{"compound": "GaHf2N", "space_group": "R-3m", "system": "Zr_Hf defect, 1/14 substitution", "method": "r²SCAN+rVV10+SOC", "mean density of states in a window of roughly ±0.4 eV centred on EF [states/eV per atom]": 0.329}
{"compound": "Y2FeC4", "space_group": "Ibam", "method": "PBEsol", "lattice constant a [angstrom]": 7.407, "length of lattice vector b [angstrom]": 9.538, "c lattice constant [angstrom]": 4.975}